DFT results

| compound | symmetry | system | theory | remark | result | lab value |
|---|---|---|---|---|---|---|
| bixbyite In2O3 | Ia-3 | Er on In's site, C2-symmetric In site, neutral | HSE06 hybrid DFT | - | on-site force constant of Er along the softest direction 15.0 eV/Å²; Er self-force constant in the principal direction of intermediate stiffness 17.8 eV/Å²; on-site spring constant k_max of erbium in the direction of greatest stiffness 18.9 eV/Å² | - |
| amorphous SiO2 surface with an OH density of 4.1 nm⁻² | - | reaction O-H* + TaCl5 → O-TaCl4* + HCl, 1.45 nm² supercell, gas pressure 10 Pa | transition-state theory on r2SCAN+rVV10 | this method missed its lab check on sticking probabilities; a lower path may exist; one patch of a glass that a learned potential made; the saddle may be that of another motion; the slab has a lower form | log10 of the net rate per site in s⁻¹ at 150 °C, ignoring competing reactions 4.1; log10 of the net rate per site in s⁻¹ at 250 °C, ignoring competing reactions 4.0; log10 of the net rate per site in s⁻¹ at 350 °C, ignoring competing reactions 3.9; log10 of the net rate per site in s⁻¹ at 450 °C, ignoring competing reactions 3.8 | - |
| AlF3 bulk | R-3c | etch reaction AlF3(s) + 2 PMe3(g) → AlF3(PMe3)2(g) | HSE06-D3(BJ)//r2SCAN+rVV10 | only r2SCAN+rVV10 has a lab check's verdict | energy of the overall reaction per atom removed 0.84 eV | - |
| bare Al(111) | - | S atom (bonded to H and C, and to Al of the surface) of intact adsorbed EtSH, coverage 0.91 per nm² | r2SCAN on r2SCAN+rVV10 geometries | - | initial-state Bader charge of S (no core hole) -0.16 e; Bader charge on core-ionised S, counting the hole's positive charge -0.24 e; extra electrons in the adsorbate's Bader volumes with the core hole relative to the ground state (overestimate of charge transfer) 0.63 | - |
| bare Cu(111) | - | reaction BuCCH → C6H9* + H* (by C-H scission; BuCCH = 1-hexyne), 0.88 nm² cell | optB88-vdW//r2SCAN+rVV10 | r2SCAN+rVV10 missed its lab check on barriers | transition-state energy relative to the adsorbed state 1.60 eV; transition-state energy relative to the separated reactants 0.11 eV | - |
| decomposition of adsorbed Ta(NH)I3 to adsorbed Ta(NH)I2 and adsorbed I on the nitrogen-terminated (10-11) face of ε-TaN | - | - | harmonic transition-state theory on r2SCAN+rVV10//rev-vdW-DF2 | the same calculation in rev-vdW-DF2 missed its lab check on barriers; an earlier saddle may be higher; a reactant or product has no intact minimum | log10 of the backward rate constant in site⁻¹ s⁻¹ at 300 °C and unit coverages 5.1 | - |
| NiSi (nickel monosilicide) | No. 62 | (0 1 0)-oriented surface, axes: 5.2 × 3.4 × 5.6 Å | optB88-vdW//rev-vdW-DF2 | not checked against measurements | E_vac − E_F 5.0 eV | NiSi (Pnma): work function = 4.82 eV |
| InGaZnO4 in the amorphous phase | - | O atom (bonded to 2 Ga and 2 Zn; 3.13 Å from the defect) at interstitial H (charge +1; as a hydroxyl; nearest metals In at 2.5 Å, Ga at 2.5 Å, Zn at 2.5 Å, In at 2.5 Å and In at 3.0 Å) | r2SCAN meta-GGA | not checked against measurements; a learned potential made the glass; without the cell's charged background, about 0.2 eV higher per unit of positive charge; with the core hole its sign may differ | initial-state O 1s core-level binding energy shift relative to the O average in the defect-free film 0.70 eV; O 1s binding energy shift in the initial-state approximation, relative to the same atom without the defect 0.10 eV | - |
| clean Rh(111) | - | etch step HF(g) → F (on 3 Rh) + H (on 3 Rh) (HF breaking its H-F bond), 0.99 nm² slab cell | rev-vdW-DF2//r2SCAN+rVV10 | not checked against measurements; its electronic state is in doubt; r2SCAN+rVV10's magnetism here may be an artefact | ΔE_ads before reaction (negative if bound) -0.17 eV; energy of reaction, separated reactants to product -0.33 eV | - |
| amorphous Si3N4 with 4.3 NH2 and 4.3 NH per nm² | - | reaction N-H* + Ru(tmm)(CO)3 → N-Ru(CO)3(tmm·H)* (Ru(tmm)(CO)3 = tricarbonyl(trimethylenemethane)ruthenium) at a full inhibitor layer of benzenethiol (bound by PhSH + NH2* → C6H5S* + NH3; 3.4 per nm²), 1.16 nm² cell | rev-vdW-DF2//r2SCAN+rVV10 | not checked against measurements; from a constrained structure, not a true saddle; its edge-sharing tetrahedra may be unusually reactive; one patch of a glass that a learned potential made; the slab has a lower form | transition-state energy relative to the separated reactants 3.53 eV; transition-state energy relative to the adsorbed state 3.95 eV; E_TS(inhibited) − E_TS(uninhibited), each at its best site 3.14 eV | - |
| amorphous In-Ga-O with In:Ga = 1:1 | - | O atom (bonded to 1 In and 3 Ga at 1.87 to 2.30 Å), defect-free, melt-quenched sample 2 | r2SCAN meta-GGA | such values missed their lab check; a learned potential made the glass | oxygen-17 quadrupolar coupling C_Q 3.39 MHz; asymmetry parameter of the nuclear quadrupole interaction 0.80 | - |
| surface reaction N(CH3)2(ads) + NH3(ads) → HN(CH3)2(ads) + NH2(ads) on Mo(111) | - | - | harmonic transition-state theory on r2SCAN+rVV10//rev-vdW-DF2 | the same calculation in rev-vdW-DF2 missed its lab check on barriers | log10 of the forward rate constant in site⁻¹ s⁻¹ at 200 °C and unit coverages 4.5; log10 of the forward rate constant in site⁻¹ s⁻¹ at 300 °C and unit coverages 5.9; log10 of the forward rate constant in site⁻¹ s⁻¹ at 400 °C and unit coverages 6.8; log10 of the backward rate constant in site⁻¹ s⁻¹ at 300 °C and unit coverages 6.2 | - |
| wurtzite GaN doped with 8.33% Y on the cation sites | - | film orientation (0001), biaxial strain -2%, one Ga44Y4N48 SQS, switching path: uniform, via layered hexagonal | r2SCAN+rVV10 | not checked against measurements | activation barrier for ferroelectric switching 594.6 meV per formula unit; ΔE between final and initial polarization states, E_final − E_initial, with dopants kept on their original sites 0.4 meV per formula unit | - |
| defect complex of an oxygen vacancy and an added chlorine atom near the a-HfO2/a-InGa3Zn2O8 heterointerface | - | 0.7 Å into the a-InGa3Zn2O8 from interface 1 | HSE06 hybrid DFT | one site in one model; shallow levels aren't counted | stable charge q between the valence and conduction band edges of a-InGa3Zn2O8 1 e | - |
| the gas-phase reaction Al(dmap)Cl2 → Al(CH3NCH2CH(CH3)O)Cl2 + CH3 | - | dmap: 1-dimethylamino-2-propoxide | a collision-limit estimate on CCSD(T)//PBE0-D3(BJ) with Lindemann falloff | not checked against measurements | lg(k_upper / s⁻¹) at 300 °C, 100 Pa of N2 -10.8 | - |
| gas-phase reaction SiCl3(O2CH) → SiCl3 + O2CH | - | - | PBE0-D3(BJ) | - | smallest Si-O interatomic distance to the leaving ligand in the reactant 1.656 Å; longest Si-O bond length to the leaving ligand in the reactant 2.982 Å; overall Wiberg-Mayer bond order between the leaving ligand and the rest of the complex 0.71; inverse compliance constant of the breaking bond 396 N/m; total Bader charge of the departing ligand in the reactant complex -0.82 e; vertical electronic dissociation energy (unrelaxed fragments) 487 kJ mol⁻¹ | - |